Calculated properties

[hybrid DFT (HSE06)] low quartz (silicon(IV) oxide), C-for-O substitution next to the K interstitial, net spin 1 μB at charge 0 and 0 μB at charge -1 (remark: such energies were too low in their lab check): vertical transition energy for radiative electron capture, initial charge state 0 = 2.44 eV, vertical photoionization energy for electron emission from charge state -1 = 4.80 eV, E_em for hole capture at q = -1 (vertical, if radiative) = 3.02 eV, Franck-Condon photoionization energy for hole release from charge 0 = 5.38 eV
[PBEsol + Kubo-Greenwood] Ru (elemental ruthenium) (No. 194), random substitution of ruthenium by vanadium, 12.0 per 100 lattice sites, atoms at rest, averaged over directions: residual resistivity ρ_0 = 27.6 μΩ·cm, residual resistivity per unit defect concentration = 2.3 μΩ cm per % of sites
[r2SCAN with a full core hole] InGaZnO4 in a low-density amorphous state at 5.24 g/cm³, O atom (neighbours Ga at 1.92 Å (which has 4 O), In at 2.16 Å (4 O), In at 2.37 Å (6 O), Zn at 2.37 Å (4 O); 2.19 Å from the defect) at an O vacancy (charge +2; the missing O was bonded to 1 In and 2 Ga; nearest metals Ga at 1.9 Å, Ga at 2.0 Å, In at 2.6 Å, In at 3.0 Å and Zn at 3.5 Å) (remark: such values missed their lab check; a learned potential made the glass): O K-edge absorption onset shift relative to the same atom without the defect = 0.49 eV, O K-edge absorption centroid shift relative to the same atom without the defect = -0.40 eV
[DD-PBE0] H_i defect in amorphous In-Sn-Zn oxide, cation ratio In:Sn:Zn = 4:1:1, 150-atom sample no. 2 (remark: a learned potential made the glass; not checked against measurements): E_c − E(+1/-1) between the ground-state sites of the two charge states (q = -1: hydride only) = -0.99 eV, E_c − E(+1/-1), lowest-energy site for each charge state = -0.80 eV
[DFT (r2SCAN)] Ag (metallic silver) (No. 225), in shear on (111) along [1-10], other stresses relaxed: effective elastic constant of the slowest sound wave at shear strain γ = 10.5% = 4.1 GPa
[DD-PBE0 on HSE06 geometries] 4H-SiC (P63mc), Mg on Si's site next to O on C's site, 4H polytype, charge -1, spin 1/2, on the hexagonal site of C and the quasi-cubic site of Si, about Cs symmetry, nucleus: O with 2 Si at 1.75 Å and 1 Mg at 2.05 Å, part of the defect, 2.59 Å from the atom with the most spin: ¹⁷O isotropic hyperfine coupling constant = -52.8 MHz, anisotropic part b of the ¹⁷O hyperfine interaction (A∥ = a_iso + 2b) = -2.95 MHz, C_Q(¹⁷O) = -4.74 MHz, Voronoi spin population of the atom = 0.032 electrons
[DFT (r2SCAN)] Hf0.5Zr0.5O2 (polar orthorhombic, No. 29) doped with Al on 6.25% of cation sites and F on 3.12% of anion sites, stress-free, one quasi-random Hf15Zr15Al2O62F2 cell, uniform polarization reversal with oxygen crossing the cation planes, through Pbcm (remark: not checked against measurements): ferroelectric switching barrier = 153.4 meV per formula unit, total energy change on polarization reversal with the dopant configuration frozen = 2.6 meV per formula unit, switched charge density along c divided by two (P_s) = 73.4 μC/cm2
[ωB97M-V//ωB97X-D3(BJ)] gas-phase dissociation Hf(OMe)4(OMe2)⁺ (rearranged) → Hf(OMe)4⁺ + Me2O (remark: not checked against measurements): dissociation energy at 0 K = 1.60 eV
[PBEsol ΔSCF on HSE06 geometries] amorphous HfO2 film on amorphous Al2O3, O atom (bonded to 3 Al at 1.76 to 1.83 Å; 2.5 Å from the defect's centre; 3.8 Å into the amorphous Al2O3 from the other interface) at an O vacancy (charge +2; 5.1 Å into the amorphous Al2O3 from the interface) in a stack (remark: atoms' shifts narrowly missed their lab check; one small model of the interface; includes a wider rearrangement of the stack): O 1s core-level shift with respect to the mean binding energy in the interior of a-Al2O3 without the defect = 0.46 eV, O 1s ΔBE (initial-state part, ref. mean BE inside a-Al2O3 without the defect) = 0.25 eV, screening contribution to the O 1s binding-energy shift with respect to the average inside the a-Al2O3 without the defect = 0.21 eV
[r2SCAN+rVV10 with HSE06 band edges] ZnTe (F-43m), Pt on Zn's site (remark: a further charge may be stable): highest stable charge state = 0.00 e, lower end of the stable charge-state range = -2 e
[DFT (r2SCAN)] Ta (elemental tantalum) (No. 136), H interstitial, another low site, H next to 4 Ta, 1.93 Å from the nearest ideal Ta site: d_min(H-Ta) = 1.97 Å
[hybrid DFT (HSE06)] c-boron nitride, C-for-B substitution next to a B vacancy, charge +1, spin 3/2, about Cs symmetry: total spin-up minus spin-down population of the B atoms = -0.04 electrons, total spin-up minus spin-down population of the C atoms = -0.01 electrons, total spin-up minus spin-down population of the N atoms = 3.05 electrons
[DLPNO-CCSD(T)/CBS//B3LYP-D4 plus ωB97M-V/SMD solvation] the aqueous cleavage of the Si-O bond of Si(CH3)(OH)2-OSiH3 (a cluster model of a low-k organosilicate) by OH⁻, 1 further explicit water, etchant at 1 mol/L, associative path (remark: this method missed its lab check; with so few waters the separated reactants lie too high, so the etchant seems too reactive): free energy of the pre-reaction complex with respect to the isolated reactants at 25 °C = -24.8 kJ/mol, Gibbs energy of activation for TS1 measured from the separated reactants (Si-O formation and H transfer, 25 °C) = 31.2 kJ/mol, ΔG_IM relative to the sum of the isolated reactants (adduct intermediate, T = 25 °C) = 0.8 kJ/mol, Gibbs free energy change ΔG on going from the separated reactants to the second TS (Si–O scission) at 25 °C = 6.8 kJ/mol, ΔG of the product complex vs. separated reactants (25 °C) = -26.0 kJ/mol
[r2SCAN on r2SCAN+rVV10 geometries] slab model of the orthorhombic Pca21 HfO2 (111) surface (free-standing, 2 cation layers), polar axis c, with 4 × (O replaced by 2 F) on each face per 45 Å² cell (remark: not checked against measurements): relative energy of the parent bulk polymorph, referenced to bulk monoclinic P21/c = 61.7 meV per cation
[r2SCAN with semicore states] amorphous In-Ga-O with In:Ga = 3:1, O atom (bonded to 2 In and 1 Ga at 1.85 to 2.13 Å), defect-free, quenched sample 5 (remark: such values missed their lab check; a learned potential made the glass): NQCC C_Q for ¹⁷O = 4.05 MHz
[ωB97M-V/C-PCM//B3LYP-D4] aqueous cleavage of the Ge-Ge bond of GeH3-GeH3 (a cluster model of germanium) by acid hydrolysis with H3O⁺, 3 further explicit waters, etchant at 1 mol/L, direct path with no adduct (remark: this method missed its lab check; the change with temperature is unreliable; ωB97M-V's barriers for Ge and SiGe are far above those from measured etch rates): lg(k/s⁻¹) per bond from Eyring theory at 80 °C and c(etchant) = 1 mol/L = -18.2, lg(k/s⁻¹) per bond from Eyring theory at 160 °C and c(etchant) = 1 mol/L = -13.9
[r2SCAN on HSE06 geometries] tetragonal SrTiO3 (I4/mcm), Na on Sr's site next to Na on Sr's site, charge -1, spin 1/2, about C1 symmetry, nucleus: O with 2 Ti at 1.90 to 1.98 Å and 2 Sr at 2.69 to 2.73 Å, 2.72 Å from the atom with the most spin, mean of 2 alike (remark: this charge is never the stable one; some of the distortion may be the host's own; the sign means little, as η is near 1): C_Q(¹⁷O) = -1.21 MHz
[LAK on r2SCAN geometries] amorphous In-Ga-O with In:Ga = 1:2, O atom (bonded to 3 Ga; to 2 Ga without the defect; 2.98 Å from the defect) at interstitial H (charge -1; as H on metal; nearest metals Ga at 1.6 Å, In at 2.5 Å, Ga at 2.7 Å, Ga at 2.8 Å and In at 3.5 Å) (remark: such values missed their lab check; a learned potential made the glass; usually not the lowest form at this charge; includes a lasting rearrangement of the glass): NQCC C_Q for ¹⁷O = 4.89 MHz
[HSE06+D3(BJ)//r2SCAN+rVV10] a 6-atom Mg cluster on bare β-Si3N4(0001), lowest form found, unreacted with the surface (remark: the same calculation in r2SCAN+rVV10 missed its lab check; the intact adatom is only metastable; the program warned about an electronic state; the surface is metastable, as it has a lower form; the flat form isn't level): energy per atom to break the cluster up completely into isolated adatoms on the surface = -0.33 eV
[ωB97X-D3(BJ)] the reactant complex of the gas-phase ligand exchange WH2Br3 + BH3 → WH3Br2 + BH2Br, doublet: Mayer bond order of the extra hydrogen–boron bond connecting the two reactant fragments = 0.61, sum of Hirshfeld charges on the atoms of the first reactant = -0.06 e, N_α − N_β on the first reactant fragment = 0.98
[ωB97X-D3(BJ)] exit-channel complex of the protolysis Ni(CH2CHCH2)2(g) + CH3SH(g) → Ni(CH2CHCH2)(CH3S)(g) + CH3CHCH2(g), singlet: entropy change from the isolated reactants at 298 K and 1 bar = -152.8 J/(mol K), sum of Hirshfeld charges on the atoms of the first reactant = 0.20 e
[ωB97M-V//ωB97X-D3(BJ)] gaseous Ti(SiH3)(NMe2)3, name: tris(dimethylamido)(silyl)titanium (remark: not checked against measurements): vertical IP = 8.01 eV, adiabatic ionisation energy to the rearranged cation = 5.86 eV, adiabatic electron affinity = 0.95 eV, vertical photodetachment energy of the anion = 1.58 eV
[HSE06 on r2SCAN geometries] amorphous In-Zn oxide (In:Zn = 1:3), Zn atom (bonded to 4 O; 3.68 Å from the defect) at an O vacancy (charge +2; the missing O was bonded to 2 In and 2 Zn; nearest metals In at 2.4 Å, In at 2.5 Å, Zn at 2.5 Å, Zn at 2.9 Å and Zn at 2.9 Å) (remark: such values missed their lab check; a learned potential made the glass; the sign means little, as η is near 1): C_Q(⁶⁷Zn) = 10.8 MHz
[r2SCAN+rVV10] slab model of the orthorhombic Pca21 ZrO2 (001) surface (free-standing, 6 cation layers), polar axis c, 1×2 cell, with 2 × (OH⁻ added on the positive face and H⁺ added on the negative face), doped with 1 Zn for Zr and 1 O vacancy per 53 Å² cell, dopants in the outermost cation layer at the polarization's negative face (remark: this method missed its lab check; the doped film is only metastable with the dopants in the middle; includes a rearrangement of a face with the dopants in the middle): segregation energy relative to the film centre, negative if favourable = -0.918 eV per Zn